Simulation summary

crystal; case; method; remark; result
near-interface Mo vacancy in the amorphous SiO2/monolayer MoS2 stack; 3.1 Å into the 2D MoS2 monolayer from interface 2, 6 S nearest neighbours; HSE06+D3(BJ); "one site in one model; the carrier is trapped on other atoms nearby"; "net spin polarization N↑ − N↓ in charge state 0 2 μB; shortest distance between S atoms on opposite sides of the vacancy, charge state 0 2.05 angstrom; Hirshfeld spin moment of the Mo atom carrying the most spin, charge state 0 0.59 μB"
N on O's site near the interface of amorphous SiO2 on amorphous InGaZnO4; 5.5 Å into the amorphous SiO2 from interface 1, at a site bonded to 2 Si; HSE06; one site in one model; "net spin polarization N↑ − N↓ in charge state +2 1 μB; nearest-neighbour distance of the N atom (N–O), q = +2 1.413 angstrom; intrinsic atomic orbital (IAO) partial charge of N in charge state +2 -0.29 e; Hirshfeld spin moment of the N atom carrying the most spin, charge state +2 0.76 μB"
O vacancy with added 2 F near the interface of SiO2 on Si0.75Ge0.25(001) strained to Si; at a depth of 5.6 Å in amorphous SiO2 from interface 1; HSE06; "one site in one model; its depth differs with its charge"; net spin polarization N↑ − N↓ in charge state 0 0.00 μB
interstitial O atom in the vicinity of the a-Al2O3/a-In3GaZn2O8 interface; 2.2 Å from interface 1 inside amorphous Al2O3, coordinated by 1 Al + 1 In + 1 O in the +2 charge state and by 2 Al + 1 In in the -2 state; HSE06; one site in one model; "net spin polarization N↑ − N↓ in charge state +2 0.00 μB; shortest bond length of the O atom, to O, charge state +2 1.398 angstrom; intrinsic atomic orbital (IAO) partial charge of O in charge state +2 -0.38 e"
N on O's site near the interface of amorphous Al2O3 on amorphous InGaZn4O7; 1.0 Å into the amorphous InGaZn4O7 from interface 1, at a site bonded to 1 Al + 2 Ga + 1 Zn; HSE06; one site in one model; "net spin polarization N↑ − N↓ in charge state -1 0.00 μB; nearest-neighbour distance of the N atom (N–Ga), q = -1 1.899 angstrom; intrinsic atomic orbital (IAO) partial charge of N in charge state -1 -1.09 e"
regular Si atom (as a self-trapping site) near the interface of SiO2 on Si3N4; a-Si3N4 side, 5.4 Å from interface 1, site with 4 N nearest neighbors; HSE06; one site in one model; net spin polarization N↑ − N↓ in charge state 0 0.00 μB
interstitial H near the pseudomorphic In0.5Ga0.5As/InP(001) interface; d = 7.0 Å from interface 1 into InP, 1 P bond(s) for q = +1, 1 In bond(s) for q = -1; HSE06; one site in one model; "net spin polarization N↑ − N↓ in charge state 0 1 μB; nearest-neighbour distance of the H atom (H–P), q = 0 1.455 angstrom; intrinsic atomic orbital (IAO) partial charge of H in charge state 0 -0.02 e; Hirshfeld spin moment of the In atom carrying the most spin, charge state 0 0.34 μB"
Al vacancy close to the Si3N4/Al0.25Ga0.75N interface for the two polar orientations of Al0.25Ga0.75N; d = 1.4 Å from interface 2 into Al0.25Ga0.75N, (000-1) N-face of Al0.25Ga0.75N abutting Si3N4, NN: 4 N; HSE06; "one site in one model; a broken-symmetry spin state"; "net spin polarization N↑ − N↓ in charge state 0 1 μB; shortest distance between N atoms on opposite sides of the vacancy, charge state 0 1.26 angstrom; Hirshfeld spin moment of the N atom carrying the most spin, charge state 0 0.88 μB"
O vacancy near the interface of ZrO2 on SiO2 on Si(001); a-ZrO2, 3.7 Å from interface 3 = 2nd SiO2/ZrO2 interface, 3×Zr coordination; HSE06; one site in one model; "net spin polarization N↑ − N↓ in charge state 0 0.00 μB; shortest distance between Zr atoms on opposite sides of the vacancy, charge state 0 3.14 angstrom"
interstitial H near the interface of Al2O3 on Ge(001); 0.2 Å into the Ge from interface 1, the upper (001) face of Ge against Al2O3, bonded to 1 O at charge +1, bonded to 1 Ge at charge -1; HSE06; one site in one model; "net spin polarization N↑ − N↓ in charge state -1 0.00 μB; nearest-neighbour distance of the H atom (H–Ge), q = -1 1.526 angstrom; intrinsic atomic orbital (IAO) partial charge of H in charge state -1 -0.06 e"
N dangling bond (backed by two Si) near the interface of Si3N4 on GaN(1-100); at a depth of 1.5 Å in amorphous Si3N4 from interface 1; HSE06; one site in one model; "net spin polarization N↑ − N↓ in charge state -1 0.00 μB; nearest-neighbour distance of the N atom (N–Si), q = -1 1.601 angstrom; intrinsic atomic orbital (IAO) partial charge of N in charge state -1 -1.19 e"
V_In defect in the interface region of Al2O3 on In0.5Ga0.5As(110); in In0.5Ga0.5As, 2.6 Å off interface 2, lower face (110) of In0.5Ga0.5As against Al2O3, bonded to 4 As; HSE06; "one site in one model; the defect moves or rebonds away from this site; a charge may be bound only by the small cell"; "net spin polarization N↑ − N↓ in charge state -3 0.00 μB; shortest distance between As atoms on opposite sides of the vacancy, charge state -3 3.47 angstrom"
one Ar atom on free-standing graphene with a four-atom hole (one C and its three neighbours); at the transition state for permeation; rev-vdW-DF2 on r²SCAN+rVV10 geometries; -; net spin magnetisation 1.13 μB
a C dangling bond (backed by three C) near the interface of SiO2 on diamond(111); 0.9 Å into the diamond from interface 1; HSE06; one site in one model; "net spin polarization N↑ − N↓ in charge state -1 0.00 μB; shortest bond length of the C atom, to C, charge state -1 1.495 angstrom; intrinsic atomic orbital (IAO) partial charge of C in charge state -1 -0.45 e"
missing aluminum atom near the interface of Al0.5Ga0.5N coherently grown on GaN(0001); 1.0 Å deep in Al0.5Ga0.5N, from interface 2 (N-polar (000-1) GaN against Al0.5Ga0.5N), 4-fold N coordinated; HSE06; one site in one model; "net spin polarization N↑ − N↓ in charge state -1 2 μB; shortest distance between N atoms on opposite sides of the vacancy, charge state -1 3.45 angstrom; Hirshfeld spin moment of the N atom carrying the most spin, charge state -1 0.73 μB"
Ge dangling bond (backed by three O) with added O near the interface of GeO2 on Ge(001); at a depth of 3.6 Å in amorphous GeO2 from interface 2; HSE06; "one site in one model; the passivant also bonds to other atoms; its rebonding leaves an atom further out short of a bond"; "net spin polarization N↑ − N↓ in charge state 0 1 μB; nearest-neighbour distance of the O atom (O–Ge), q = 0 1.750 angstrom; intrinsic atomic orbital (IAO) partial charge of O in charge state 0 -0.84 e; Hirshfeld spin moment of the Ge atom carrying the most spin, charge state 0 0.46 μB"